{"compound": "the reaction H2O* + F* → HF* + OH* on Al/Cu-terminated η2-CuAl(001) (axes b < c < a)", "method": "RPBE//rev-vdW-DF2", "remark": "a lower minimum lies just before the saddle", "barrier height from the separately adsorbed reactants [eV]": 1.13}